1. CuAl2 (I4/mcm), free-standing 0.62 nm diameter [110] nanowire, 18 atoms per repeat, as Al12Cu6: DFT (r2SCAN) (remark: not checked against measurements; magnetic here, unlike the bulk, perhaps spuriously) formation energy per atom relative to the parent bulk crystal at 0 K 0.927 eV per atom, excess energy normalized by the nominal surface area at 0 K 1.61 J m-2
2. pristine molybdenum (110) substrate, F atom (in F4Mo; bonded to Mo) of reacted MoF6 (split into F4Mo (on Mo) and 2 × F (on Mo)), adsorbate coverage of 0.89 per nm²: RPBE ΔSCF on r2SCAN+rVV10 geometries (remark: not checked against measurements; other products may be lower) F 1s binding energy plus the adsorbate-free surface's work function minus the 1s binding energy of F bonded to Mo in gaseous MoF6 -4.58 eV
3. wurtzite ZnO (P63mc), Cu on Zn's site next to a vacancy of O, charge +2, spin 1/2, about Cs symmetry, nucleus: Cu with 3 O at 1.85 to 1.89 Å, part of the defect and with the most spin: hybrid DFT (HSE06) (remark: transition-metal guests' couplings missed their lab check; much of the isotropic part may be the PAW potential's error; the orbital term is left out, and may be large) ⁶³Cu isotropic hyperfine constant -247 MHz
4. a-InGaZnO (In:Ga:Zn = 2:2:1), O atom (bonded to 3 In and 1 Zn at 2.04 to 2.43 Å), sample 6, generated by quenching, no defect introduced: HSE06 on r2SCAN geometries (remark: such values missed their lab check; a learned potential made the glass) ¹⁷O quadrupolar coupling constant C_Q 4.04 MHz
5. B-doped layered hexagonal Al0.67Sc0.33N (12.5% of cation sites, layers held flat), relaxed lattice parameters and positions (zero stress), one Al26Sc16B6N48 SQS, no configurational averaging: r2SCAN+rVV10 effective coordination number of Al 4.0, d_mean(Al), bond length 1.932 Å, effective coordination number of Sc 4.5, d_mean(Sc), bond length 2.106 Å, effective coordination number of B 2.2, d_mean(B), bond length 1.422 Å
6. an isolated pair of neutral C and P atoms, lowest electronic state found: scalar-relativistic r2SCAN energy of the next electron configuration found above the lowest at 0.07 Å separation 0.04 eV, energy of the next electron configuration found above the lowest at 0.1 Å separation 0.31 eV, energy of the next electron configuration found above the lowest at 0.125 Å separation 0.67 eV, energy of the next electron configuration found above the lowest at 0.15 Å separation 0.51 eV, energy of the next electron configuration found above the lowest at 0.2 Å separation 0.63 eV, energy of the next electron configuration found above the lowest at 0.8 Å separation 0.85 eV
7. single Sc atom on freestanding pristine monolayer 1H-WSe2, adsorption site, 81-atom periodic sheet: HSE06+rVV10 on r2SCAN+rVV10 geometries highest occupied molecular orbital (HOMO) energy with respect to the vacuum on the atom's side of the sheet -3.79 eV, ε_LUMO relative to E_vac on the atom's side -3.28 eV
8. reaction Ge(GeH3)2F-GeH3 + H2O (Ge-Ge cleavage, aqueous, Ge cluster model), in neat water with 3 additional explicit waters, direct route without adduct formation: r2SCAN-D4/SMD//B3LYP-D4 (remark: this method missed its lab check) G_rel of the reactant complex (RC) at 25 °C, with the infinitely separated reactants set to zero 18.9 kJ/mol, Gibbs energy of the transition state relative to the separated reactants (Ge-O forms, Ge-Ge breaks and H transfer, 25 °C) 146.2 kJ/mol, Gibbs free energy of the product complex relative to the separated reactants at 25 °C 15.4 kJ/mol
9. clean (0001) surface of ruthenium, reaction RuCpEt(CO)2 → C9H9O2Ru* + H* (by C-H scission; RuCpEt(CO)2 = dicarbonyl(cyclopentadienyl)(ethyl)ruthenium) at a full inhibitor layer of bis(dimethylamino)dimethylsilane (bound by SiMe2(NMe2)2 → SiC6H17N2* + ½ H2; 1.9 per nm²), A = 1.57 nm² per cell: r2SCAN+rVV10 (remark: an unconfirmed saddle; the inhibitors move aside, over an unknown barrier) Bader charge of the reacting Ru atom at the transition state 0.06 e, Bader charge of the reacting C atom at the transition state -0.27 e, Bader charge of the reacting H atom at the transition state -0.03 e
10. the gas-phase protolysis TiBr4 + CH3OH → Ti(CH3O)Br3 + HBr: transition-state theory with Eckart tunneling on ωB97M-V//ωB97X-D3(BJ) (remark: this method missed its lab check on rates) log10 of the bimolecular rate constant in cm³/(molecule·s) at 100 °C (high-pressure limit) -16.9, log10 of the bimolecular rate constant in cm³/(molecule·s) at 200 °C (high-pressure limit) -16.2, log10 of the bimolecular rate constant in cm³/(molecule·s) at 300 °C (high-pressure limit) -15.7, log10 of the bimolecular rate constant in cm³/(molecule·s) at 400 °C (high-pressure limit) -15.3
11. gas-phase oxidative addition Pt(acac)2 + NH3 → PtH(acac)2(NH2), acac: acetylacetonate: ωB97X-D3(BJ) activation entropy ΔS‡ at 298 K and 1 bar for the singlet pathway from isolated reactants -130.4 J/(mol K), ΔE_ZPE (singlet TS minus separated reactants) -5.3 kJ/mol
12. complex of a Ga vacancy and 2 added H near the a-SiO2/a-InGaZnO4 interface, within non-crystalline InGaZnO4, 2.6 Å from interface no. 1: hybrid DFT (HSE06) (remark: one site in one model) total spin magnetization in charge state +2 3 μB, largest Hirshfeld atomic magnetic moment, on O, in charge state +2 0.87 μB
13. GaN, Pb_Ga, most favourable atomic arrangement for each defect charge: DD-r2SCAN (remark: not checked against measurements) trace of the relaxation volume tensor for q = -1, EF at the VBM 15.9 Å3, V_rel (q = -1, EF = CBM) 9.9 Å3, linear strain dependence of the formation energy under in-plane biaxial tension on (001), defect charge -1, Fermi level pinned at the valence band edge -262 meV/%, strain sensitivity of the charged-state formation energy at the VBM, q = -1, uniaxial tensile stress along [100], signed per unit tensile strain -88 meV/%
14. Er-doped anatase TiO2 with 1 Er on the Ti sublattice and 1 H at interstitial sites per 8 f.u., stress-free P1 structure, lowest-energy arrangement identified, parent anatase axes, a ≤ b: DFT-LDA (remark: not checked against measurements; functionals disagree on whether it's polar; the cell is polar, so this may be a frozen ferroelectric's response; includes local shifts around the defects) ionic polarization P_ion (nominal charges) 5.1 μC cm⁻²
15. Ir(111) with one in four surface atoms substituted by Ta: r2SCAN+rVV10 (remark: the added element's arrangement is assumed) workfunction 5.4 eV
16. Si(100)-(2×1), with one H on each dimer atom, band of the Ru-C stretch of CH bonded to two C and Ru (the higher in wavenumber of 2 such; one mode per cell) at the reacting site after the step Si-H* + RuCp2 → Si-Ru(C5H5)* + CpH, 1.2 nm² cell: DFT (PBEsol) (remark: the product may have lower forms) wave number (harmonic) 432 cm-1
17. AlN, W_i, neutral charge state, defect density 1×10²⁰ cm⁻³: HSE06 (partly with r2SCAN force constants) + T-matrix and Boltzmann transport (remark: the same calculation in r2SCAN missed its lab check; from a small supercell, whose images affect the defect strongly) mean inverse phonon lifetime at 2 THz from defect-induced force-constant changes alone 0.23 ns⁻¹, mean inverse phonon lifetime at 3 THz from defect-induced force-constant changes alone 1.2 ns⁻¹, mean inverse phonon lifetime at 4 THz from defect-induced force-constant changes alone 4.6 ns⁻¹, mean inverse phonon lifetime at 6 THz from defect-induced force-constant changes alone 100 ns⁻¹, mean inverse phonon lifetime at 8 THz from defect-induced force-constant changes alone 180 ns⁻¹, mean inverse phonon lifetime at 12 THz from defect-induced force-constant changes alone 270 ns⁻¹
18. a-Al2O3 with F coverage of 7.2 nm⁻², surface Al atom (bonded to 2 F and O, and to F of the adsorbate; 0.1 Å above the adsorbate-free surface's top heavy atom) beside reacted SiF4 (split into F3Si (on Al, F and O) and F (on Al)), adsorbate coverage of 0.90 per nm²: PBEsol ΔSCF on r2SCAN+rVV10 geometries (remark: its lab check passed, but had no case like this; one small patch, and a learned potential made the glass; the surface is metastable, as it has a lower form; other products may be lower) XPS chemical shift of Al 2p3/2 from the substrate component -0.09 eV
19. the reaction CHCHCHCHC* → CHCHCHC* + CH* on Si-terminated C54-TiSi2(111): harmonic transition-state theory on RPBE//rev-vdW-DF2 (remark: the surface itself rearranges) log10 k_fwd (s⁻¹) at 200 °C -5.3, log10 k_fwd (s⁻¹) at 300 °C -2.2, log10 k_fwd (s⁻¹) at 400 °C 0.0, log10 of the reverse rate constant in s⁻¹ at 300 °C, per site at unit coverages 3.5
20. amorphous ternary oxide containing indium and zinc in a mole ratio of 1 to 1, Zn atom (with a share of the trapped electrons; neighbours O at 2.02, 2.02 and 2.05 Å; nearest metal In at 2.71 Å; 1.7 Å from the defect) at an O vacancy (charge 0; the missing O was bonded to 2 In and 3 Zn; nearest metals Zn at 1.7 Å, In at 2.0 Å, Zn at 2.2 Å, Zn at 2.6 Å and In at 2.6 Å): HSE06 ΔSCF on r2SCAN geometries (remark: not checked against measurements; a learned potential made the glass) Zn 2p BE shift vs. mean Zn BE of the defect-free film 0.09 eV
21. Cu2 cluster adsorbed on the bare (100) surface of distorted cubic TaN, most stable structure located, not reacted with the substrate: RPBE (remark: the same calculation in r2SCAN+rVV10 missed its lab check; a soft, vacancy-free slab, unlike the real crystal) cluster binding energy per atom vs. separated adatoms on the surface (positive = bound) 0.23 eV, energy cost of splitting off one atom as an isolated adatom 0.45 eV, E/atom above the bulk metal 1.09 eV, mean adsorption energy per atom relative to free atoms (positive = exothermic) 1.95 eV
22. benzene adsorbed on bare Co(0001), 1.19 intact molecules per nm²: r2SCAN+rVV10 adsorbate charge state from Bader charge analysis (net charge, electron gain negative) -0.56 e, Φ(with adsorbate) − Φ(without adsorbate) -1.31 eV, adsorbate magnetic moment, Hirshfeld spin analysis, magnitude 0.27 μB
23. V_N near the SiO2/GaN interface on the polar faces of GaN, 5.9 Å into the GaN from interface 2, the N face, (000-1), of GaN against SiO2, at a site bonded to 4 Ga, Fermi level at the VBM of GaN, against N2 molecules: hybrid DFT (HSE06) (remark: one site in one model; not checked against measurements) formation energy, charge state +2 0.68 eV, formation energy, charge state +1 1.08 eV, formation energy, charge state 0 4.11 eV, formation energy, charge state -1 7.22 eV
24. α-cristobalite SiO2(101) slab bearing 4.9 single silanols (≡Si-OH) per square nanometer of surface, band of the bend of OH bonded to Hf and Si (the lower in wavenumber of 2 such; one mode per cell) at the reacting site before the step Hf-O-H* + SiCl4 → Hf-O-SiCl3* + HCl (earlier: HfCl4 binds at O-H and loses Cl as HCl, then H2O replaces the grafted group's Cl with OH, releasing HCl (three times)), in-plane cell area of 1.6 nm²: r2SCAN+rVV10 (remark: not checked against measurements; less sure, as it couples to atoms that were held) IR band intensity per simulation cell (electric field along the surface normal) 16 km/mol
25. atomic boron adsorbed as a layer on Rh(211), in-plane cell area 1.07 nm²: r2SCAN+rVV10//rev-vdW-DF2 (remark: the surface itself rearranges; lies above a mixture of thinner and denser layers in rev-vdW-DF2; the slab's lower magnetic state isn't used) integral formation energy per adsorbate at 5.6 nm⁻², BH3(g)/H2(g) references -2.08 eV, integral formation energy per adsorbate at 11.2 nm⁻², BH3(g)/H2(g) references -1.89 eV
26. first intermediate in the aqueous cleavage of the Ge-O bond of GeF3-OGe(OH)3 (a cluster model of GeO2) by HF with H3O⁺, 3 further explicit waters, etchant at 1 mol/L, its parts already together, associative path; at this point: adduct: ωB97M-V/SMD//B3LYP-D4 Wiberg bond index of the Ge–O bond to the leaving group 0.73, IAO charge on the central Ge atom 1.91 e, charge of the departing O atom in the intrinsic atomic orbital basis -0.93 e
27. amorphous HfO2 with 6.7 OH per nm², reaction Hf(NMe2)4 → HfC8H24N4(H)* (in which the surface's O-H bond parts, with what it took from the surface in brackets; Hf(NMe2)4 = tetrakis(dimethylamido)hafnium) at a full inhibitor layer of pyrrole (bound by pyrrole + OH* → C4H4N* + H2O; 3.3 per nm²), 1.19 nm² cell: r2SCAN+rVV10 (remark: not checked against measurements; one patch of a glass that a learned potential made) E(adsorbed products) − E(separated reactants) -1.78 eV
28. diamond (C), S_C, charge state +1, 1 unpaired electron, free-carrier scattering neglected, defect concentration 1 × 10²⁰ cm⁻³: PBEsol (partly with r2SCAN force constants) + T-matrix and Boltzmann transport (remark: the same calculation in r2SCAN missed its lab check on dopants that give free carriers; leaves out scattering by the defect's spin or reorientation; from a small supercell, whose images affect the defect strongly; the force constants are rough) mean inverse phonon lifetime at 4 THz from defect-induced force-constant changes alone 1.3 ns⁻¹, mean inverse phonon lifetime at 6 THz from defect-induced force-constant changes alone 8.2 ns⁻¹, mean inverse phonon lifetime at 8 THz from defect-induced force-constant changes alone 41 ns⁻¹, mean inverse phonon lifetime at 12 THz from defect-induced force-constant changes alone 260 ns⁻¹, mean inverse phonon lifetime at 16 THz from defect-induced force-constant changes alone 140 ns⁻¹, mean inverse phonon lifetime at 24 THz from defect-induced force-constant changes alone 77 ns⁻¹
29. gaseous c-Si6H12, name: cyclohexasilane: B2GP-PLYP-D3(BJ)//ωB97X-D3(BJ) (remark: not checked against measurements) first VDE of the corresponding monoanion 1.10 eV
30. amorphous InGaZnO4 quenched at 3 K/ps, O atom (neighbours Zn at 1.96 Å (which has 4 O), In at 2.04 Å (4 O), In at 2.13 Å (6 O), Zn at 2.15 Å (3 O); 2.62 Å from the defect) at an O vacancy (charge 0; the missing O was bonded to 1 In, 1 Ga and 2 Zn; nearest metals Zn at 1.7 Å, Ga at 1.8 Å, Zn at 2.3 Å, In at 2.4 Å and Zn at 2.9 Å): DFT (r2SCAN) (remark: not checked against measurements; a learned potential made the glass; with the core hole its sign may differ) O 1s binding energy shift without final-state effects, relative to the O average in the defect-free film 0.57 eV, change in the atom's initial-state O 1s binding energy on introducing the defect 1.04 eV
31. aqueous [Ga(C2H8N2)(OH)(H2O)3]²⁺, octahedral, singlet, ligand bound by 2 amine N; ligand, in any protonation state: ethylenediamine: ωB97M-V/SMD//B3LYP-D4 with no outer waters lowest Wiberg bond order from Ga to the ligand's amine N 0.42, highest Wiberg bond order from Ga to the ligand's amine N 0.43, Ga-OH bond order (Wiberg) 0.68, WBI for the Ga–O_water bond 0.33
32. β-Ga2O3, Ni_Ga, charge -1, spin 1, on the Ga site with 6 O at a mean 2.00 Å, about Cs symmetry, nucleus: O with 3 Ga at 1.84 to 2.03 Å and 1 Ni at 2.13 Å, 2.13 Å from the atom with the most spin, mean of 2 alike: hybrid DFT (HSE06) principal component of A(¹⁷O) with the smallest absolute value -15.1 MHz, principal component of A(¹⁷O) with the second-largest magnitude -15.1 MHz, ¹⁷O A-tensor eigenvalue of largest magnitude -26.9 MHz, core-polarization contribution to the ¹⁷O isotropic hyperfine coupling constant 2.39 MHz